Computed values

Within PBEsol ΔSCF on r2SCAN+rVV10 geometries, an I atom (bonded to Ti of the surface) of reacted SiI4 (split into I3Si (on Ti) and I (on Ti)) on bare TiN(100) (coverage 0.86 per nm²) (remark: not checked against measurements; other products may be lower) is found to have an I 3d5/2 BE shift (after adding the work function of the surface without adsorbates, reference: I attached to Si in SiI₄ vapor) of -4.69 eV.